Calculated properties

r²SCAN run on low-density amorphous structure of InGaZnO4 at 4.75 grams per cubic centimetre, 24 Zn atoms, undefected host, quenched structure no. 5 (remark: not checked against measurements; a learned potential made the glass) finished: mean Zn 1s core-level binding-energy shift in the initial-state approximation for the 23 sites bonded to 4 O, with respect to the mean of all Zn sites = -0.02 eV